MACE-MPA-0 (machine-learned potential) gives H substituting for O (site 3 of 4) in LiTi2O4 (space group Imm2) (1 in 20) an energy of substitution of 4.8 eV.

DFT (LDA) gives the Ba_Y defect in LaYO₃ (space group R32) (site fraction 1/6) (remark: doubtful: it includes the strain energy of another functional's geometry) an energy of substitution of 4.3 eV.

rev-vdW-DF2 gives Sb substituting for Cd in Mg2CdZnTe4 (space group P3m1) (1 in 4) (remark: doubtful: it includes the strain energy of another functional's geometry) an energy of substitution of 2.2 eV.

PET-OMat-S (machine-learned potential) gives S substituting for Te (site 3 of 3) in BiSb3Se3Te3 (space group Cm) (1 in 9) (remark: doubtful: it includes the strain energy of another functional's geometry) an energy of substitution of 0.0 eV.

DFT (r2SCAN) gives the C_N defect in MoN (space group P6₃/mmc) (site fraction 1/16) an energy of substitution of 0.3 eV.

SCAN predicts that the Bi_Te defect in PtSeTe (space group P3m1) (site fraction 1/9) (remark: doubtful: it includes the strain energy of another functional's geometry) has an energy of substitution of 0.2 eV.

DFT (LDA) predicts that the Sb_Te defect in TiSeTe (space group P6̄m2) (site fraction 1/8) (remark: doubtful: it includes the strain energy of another functional's geometry) has an energy of substitution of 0.9 eV.

PET-MAD-S 1.6 (machine-learned potential) gives the Li_Si defect (next to 1 C) in Si₇C (space group P4̄3m) (site fraction 1/28) an energy of substitution of 0.8 eV.

DFT (LDA) predicts that Si substituting for Ga (site 1 of 4) in Ga4Te2SeS (space group P3m1) (1 in 16) (remark: doubtful: it includes the strain energy of another functional's geometry) has an energy of substitution of 1.2 eV.

PBE+D3(BJ) predicts that the Cl_Se defect (site 2 of 7) in TiPt₃SSe₇ (space group Pm) (site fraction 1/14) has an energy of substitution of 0.5 eV.

DFT (r2SCAN) predicts that the Bi_Ge defect in simple cubic Ge (space group Pm3̄m) (site fraction 1/32) has an energy of substitution of 0.7 eV.

DFT-PBEsol predicts that the Si_B defect (site 1 of 3) in B₃Al₄NAs₆ (space group Cm) (site fraction 1/9) has an energy of substitution of 0.1 eV.

r2SCAN+rVV10 predicts that the Ti_Sb defect (site 1 of 2) in GeSb₂S₄ (space group R3m) (site fraction 1/8) (remark: doubtful: it includes the strain energy of another functional's geometry) has an energy of substitution of -3.0 eV.

DFT-PBEsol predicts that the Pb_In defect in InAs (site fraction 1/16) (remark: doubtful) has an energy of substitution of 1.1 eV.

SCAN gives Cl substituting for O (next to 1 Ge and 2 Sn) in SnGeO4 (space group P2/c) (1 in 16) (remark: doubtful: it includes the strain energy of another functional's geometry) an energy of substitution of 5.0 eV.

rVV10 gives the As_Te defect (site 3 of 4) in WTi₃Te₈ (space group P6̄m2) (site fraction 1/32) an energy of substitution of 0.5 eV.

DFT-PBE predicts that the Sb_Si defect in ZnSnSi₂O₇ (space group C2) (site fraction 1/6) (remark: doubtful: it includes the strain energy of another functional's geometry) has an energy of substitution of 5.9 eV.

PET-OMat-S (machine-learned potential) predicts that the Pb_Al defect in ZnAl (space group R3̄m) (site fraction 1/16) has an energy of substitution of 1.2 eV.

DFT-PBEsol gives the Sr_La defect in LaPd₂In (space group P6₃/mmc) (site fraction 1/8) an energy of substitution of 0.7 eV.

DFT-PBEsol gives the As_S defect in ZnGaPS (space group R3m) (site fraction 1/7) an energy of substitution of 2.3 eV.

optB88-vdW gives the Al_Sc defect in ScTiN₂ (space group P4/mmm) (site fraction 1/8) (remark: doubtful: it includes the strain energy of another functional's geometry) an energy of substitution of 2.0 eV.

DFT (r2SCAN) predicts that the F_O defect (site 1 of 2) in HfZrSi₂O₈ (space group I4̄) (site fraction 1/16) (remark: doubtful: it includes the strain energy of another functional's geometry) has an energy of substitution of 2.2 eV.

MACE-MPA-0 (machine-learned potential) gives the Bi_Se defect in rock-salt PbSe (space group Fm3̄m) (site fraction 1/16) an energy of substitution of 1.8 eV.

DFT (r2SCAN) gives the Se_Te defect in vacancy-ordered double perovskite Cs₂TeI₆ (site fraction 1/4) an energy of substitution of 1.0 eV.